* zinc-blende BN, substitutional Be on the B site (Be_B), ground-state structure at each charge state q: DD-r2SCAN (remark: not checked against measurements) diagonal component of the isotropic elastic dipole tensor, P11 = P22 = P33 (charge state -1, EF at VBM, positive for lattice expansion) 7.0 eV
* amorphous In-Ga-Zn oxide (In:Ga:Zn = 10:1:1), O atom (neighbours In at 2.09 Å (which has 5 O), In at 2.15 Å (5 O), In at 2.31 Å (5 O), In at 2.51 Å (5 O); 2.47 Å from the defect) at an O vacancy (charge +2; the missing O was bonded to 4 In; nearest metals In at 2.2 Å, In at 2.5 Å, In at 2.6 Å, In at 2.6 Å and In at 3.7 Å): DFT-r2SCAN (remark: not checked against measurements; a learned potential made the glass; without the cell's charged background, about 0.2 eV higher per unit of positive charge; with the core hole its sign may differ) initial-state oxygen 1s core-electron binding energy minus its mean value in the film without defects 0.72 eV, initial-state O 1s core-level binding energy shift relative to the same atom in the defect-free structure 0.98 eV
* second transition state in the aqueous cleavage of the Zn-O bond of Zn(OH)(H2O)2-OGa(OH)2(H2O) (a cluster model of an oxide of In, Ga, Zn or Sn, such as IGZO or ITO) by F⁻, 3 further explicit waters, etchant at 1 mol/L, a path on which the metal first binds the new group; at this point: Zn-O breaks: ωB97M-V/SMD//B3LYP-D4 IAO atomic charge at the Zn centre 1.56 e, leaving O atom charge (IAO) -0.96 e
* hydroxylated monoclinic HfO2(-111), with 2.3 terminal OH and 2.3 bridging OH per nm², O atom (in C5MoO5; bonded to C; O-C 1.15 Å) of the adsorbed product of the step Mo(CO)6 → Mo(CO)5* + CO, coverage 0.76 per nm²: r2SCAN on r2SCAN+rVV10 geometries (remark: the product may have lower forms) atoms-in-molecules (AIM) charge on O in the ground state -1.15 e, final-state partial charge on O from Bader analysis, including the charge of the core hole -0.68 e, Bader electron gain ΔN of the adsorbate in response to core ionization (overestimates the transferred charge) 0.15
* MgO (rock salt), (001) film at 0% biaxial strain, space group Fm-3m, pseudocubic axes a ≤ b: PBEsol on r2SCAN+rVV10 geometries (remark: this method missed its lab check) electronic dielectric constant along a 3.15, relative permittivity at optical frequencies for E ∥ b 3.15, optical dielectric constant along the c axis 3.15
* low-cristobalite SiO2 (101) facet terminated by single silanols at 4.9/nm², O atom (in CHCl3MoO2; bonded to C and Mo; accepting an H bond from O; one of 2 alike) of the adsorbed product of the step O-MoCl4* + HCOOH → O-MoCl3(O2CH)* + HCl (earlier: MoCl5 binds at O-H and loses Cl as HCl), adsorbed at an areal density of 0.61/nm²: r2SCAN+rVV10 (remark: the product may have lower forms) O-C bond distance 1.25 Å, O-Mo bond distance 2.22 Å, hydrogen-bond distance to the H of the donor O–H group 2.30 Å, vertical offset Δz from the highest non-H atom of the pre-adsorption surface 1.2 Å
* single Cs impurity in carbon-doped silicon oxide (SiCOH) with 25% CH2 bridging, charge: +1, configurational average over supercells: HSE06 on r2SCAN geometries (remark: not checked against measurements; the glass is a bond-switching model; a lower path may be missing) activation barrier for moving 10 Å from the ground-state site 1.55 eV
* Al atom inserted into amorphous SrTiO3, charge: +3, configurational average over supercells: PBEsol on r2SCAN geometries (remark: not checked against measurements; a learned potential made the glass; a lower path may be missing) activation barrier for moving 10 Å from the ground-state site 2.60 eV
* Pt lattice-matched in-plane to an Pd(111) substrate: RPBE (remark: the same calculation in r2SCAN+rVV10 missed its lab check on wetting; the program warned about an electronic state; the slab's magnetism may be an artefact) ΔE per atom for adding monolayer 1 from unstrained bulk metal (< 0 for wetting) 0.00 eV, ΔE per atom for adding monolayer 2 from unstrained bulk metal 0.05 eV, ΔE per atom for adding monolayer 3 from unstrained bulk metal -0.01 eV, energy per unit area to cover the bare substrate with one monolayer taken from the bulk metal 0.00 J m-2, cohesive energy per atom of the first monolayer on the substrate, including film–substrate bonding, vs. free atoms (positive = bound) 4.83 eV, ΔE_bury per atom (first ML beneath one substrate layer) -0.02 eV
* gaseous ZnMe(OH)⁻, doublet, anion of: hydroxo(methyl)zinc: ωB97X-D3(BJ) (remark: more diffuse functions might bind the anion more; the ion is at best metastable) R_Zn–C 1.979 Å, R_Zn–O 1.846 Å, angle C-Zn-O 146 deg
* gas-phase reaction Mo(OMe)6 → Mo(OMe)5 + OMe: a collision-limit estimate on CCSD(T)//PBE0-D3(BJ) (remark: not checked against measurements) upper-limit estimate of log10(k∞ / s⁻¹) at T = 200 °C -5.4, upper-limit estimate of log10(k∞ / s⁻¹) at T = 300 °C -1.0, upper-limit estimate of log10(k∞ / s⁻¹) at T = 400 °C 2.1
* clean Si(001)-2×1, band of the Si-H stretch of SiH bonded to C and two Si (one mode per cell) at the reacting site after the step SiH2Cl2(g) → SiHCl2* + H* (at the two atoms of one dimer (bare Si and bare C)), 2.4 nm² cell: rev-vdW-DF2 (remark: not checked against measurements; the product may have lower forms) IR intensity per cell with the field normal to the surface 11 km/mol
* amorphous gallium-zinc oxide (1:1 Ga:Zn), Zn atom (neighbours O at 1.97, 2.00, 2.09, 2.10 and 2.12 Å; nearest metal Ga at 2.88 Å; 4.78 Å from the defect) at an O vacancy (charge +1; the missing O was bonded to 2 Ga and 1 Zn; nearest metals Ga at 1.9 Å, Zn at 2.2 Å, Ga at 2.9 Å, Ga at 3.0 Å and Ga at 3.6 Å): DFT-r2SCAN (remark: not checked against measurements; a learned potential made the glass; the isotropic part lacks core polarization; this form is never the stable one in HSE06) isotropic part of the ⁶⁷Zn hyperfine interaction 8.6 MHz, smallest-magnitude principal value of the ⁶⁷Zn hyperfine tensor 6.1 MHz, intermediate-magnitude ⁶⁷Zn A-tensor principal component 8.1 MHz, ⁶⁷Zn hyperfine principal value (largest in magnitude) 11.5 MHz
* Mo(111) with an adlayer of H atoms, cell cross-section 1.2 nm^2: optB88-vdW//rev-vdW-DF2 (remark: at best metastable in rev-vdW-DF2) average formation energy per adsorbate with respect to H2 gas, 23.3 adsorbates/nm² -0.30 eV
* a-In–Ga–Zn–O with cation ratio In:Ga:Zn = 1:3:2, O atom (bonded to 1 In, 1 Ga and 2 Zn; 3.05 Å from the defect) at interstitial H (charge -1; as H on metal; nearest metals Zn at 1.9 Å, In at 1.9 Å, Ga at 2.6 Å, In at 2.8 Å and Zn at 2.8 Å): DFT-r2SCAN (remark: not checked against measurements; a learned potential made the glass; usually not the lowest form at this charge; includes a lasting rearrangement of the glass; without the cell's charged background, about 0.2 eV higher per unit of positive charge; with the core hole its sign may differ) initial-state oxygen 1s core-electron binding energy minus its mean value in the film without defects 0.08 eV, initial-state O 1s core-level binding energy shift relative to the same atom in the defect-free structure 0.00 eV
* amorphous Si3N4, one Ne atom, at one cell's lowest site, centred 2.7 Å from the nearest atom of the undisturbed glass, closest contact Ne to N 2.72 Å: rev-vdW-DF2 on r2SCAN+rVV10 geometries (remark: not checked against measurements; a learned potential made the glass) incorporation energy relative to the isolated gas species (negative if bound) 0.20 eV
* wurtzite InN (space group #186), substitutional Sn on the In site (Sn_In), defect charge +1, concentration 1e20 cm⁻³, carrier-phonon scattering not included: r2SCAN + T-matrix and Boltzmann transport (remark: this method missed its lab check on dopants that give free carriers; the defect's scattering is probably a little low) mean phonon scattering rate at 0.5 THz due solely to defect-induced IFC changes 0.0033 ns⁻¹, mean phonon scattering rate at 1 THz due solely to defect-induced IFC changes 0.052 ns⁻¹, mean phonon scattering rate at 1.5 THz due solely to defect-induced IFC changes 0.25 ns⁻¹, mean phonon scattering rate at 2 THz due solely to defect-induced IFC changes 0.86 ns⁻¹, mean phonon scattering rate at 3 THz due solely to defect-induced IFC changes 7.6 ns⁻¹, mean phonon scattering rate at 4 THz due solely to defect-induced IFC changes 10 ns⁻¹
* bare Ru(0001), reaction Hf(NMe2)4 → Hf(NMe2)3* + NMe2* (Hf(NMe2)4 = tetrakis(dimethylamido)hafnium) at a full inhibitor layer of diethyl sulfide (bound by Et2S → C2H5S* + C2H5*; 2.5 per nm²), 1.57 nm² cell: rev-vdW-DF2//r2SCAN+rVV10 (remark: not checked against measurements; a product has no bond to the surface, and might desorb; includes a rearrangement of the surface; the inhibitors move aside, over an unknown barrier) energy change of reaction from isolated reactants to adsorbed products 0.18 eV
* Cu2O (space group Pn-3m), B on Cu's site: r2SCAN with HSE06 band edges zero-phonon transition energy for electron capture by the q = +1 defect 1.08 eV, Franck-Condon shift dFC for capture of an electron by a center of charge +1 0.27 eV, ⟨ħω⟩ (e⁻ capture, initial q = +1) 26 meV, S (Huang–Rhys, lower bound) for e⁻ capture at q = +1 10.4, classical barrier for nonradiative electron capture in the +1 charge state 0.60 eV, emission bandwidth at 300 K for electron capture by a center of charge +1 0.29 eV
* bilayer of α-In2Se3 (fourfold side up) on α-In2Se3 (fourfold side down) in AbBcA BcAaB stacking, stacking written from the bottom layer up, anion sites capitalized: optB86b-vdW (remark: not checked against measurements) interlayer shear mode of rigid layers 14.8 cm^-1, interlayer breathing frequency ωLB in the rigid-layer model 21.2 cm^-1
* AlN(10-10) surface terminated by one NH2 per top-layer Al and one H per top-layer N, reaction N-AlMe(OiPr)* + H → N-Al(OiPr)* + CH4 (ligand's removal by a hydrogen atom; following N-H* + AlMe2(OiPr) → N-AlMe(OiPr)* + CH4; the grafted Al is bonded to one N and one NH2 of the surface), periodic surface cell, 0.93 nm²: r2SCAN+rVV10 transition-state interatomic distance of the H–C bond made in the reaction 1.52 Å, TS bond length of the Al–C bond that is cleaved 2.24 Å, lower bound on the magnitude of the imaginary frequency at the transition state 1020 cm^-1
* an isolated pair of neutral Se and Tl atoms, lowest electronic state found, relative to the separate atoms: scalar-relativistic Hartree-Fock (remark: not checked against measurements) interatomic potential at 0.8 Å 617.9 eV, interatomic potential at 0.9 Å 380.7 eV, interatomic potential at 1 Å 236.8 eV
* polar Pca2₁ phase of HfO2 with 12.5 cat.% Bi and compensating vacancies on 3.12% of O sites, σ = 0, one Hf28Bi4O62 SQS supercell, coherent polarization reversal with polar/spacer layer exchange: DFT-r2SCAN (remark: not checked against measurements) energy barrier for polarization reversal 42.1 meV per formula unit, energy of the polarization-reversed state with respect to the starting state, for a fixed dopant arrangement 28.1 meV per formula unit, ½ΔP on switching, c-axis component 37.9 μC/cm2
* short-circuited NbN(111)/Hf0.5Zr0.5O2(001)/NbN(111) capacitor with a polar Pca2_1 film and Nb-terminated electrodes, single-domain ordered-alloy slab with 8 cation planes, rock-salt-structured NbN strained to match it, abrupt contacts, P = 0 for cubic fluorite: r2SCAN+rVV10 (remark: the same calculation in HSE06 missed its lab check; an electrode reconstructed) electron barrier height for polarization directed away from the interface 0.97 eV, electron injection barrier at the electrode to which the polarization points 0.32 eV, EF − EV at the interface that the polarisation points away from 3.62 eV, hole barrier Φh at the interface with positive bound polarization charge 4.27 eV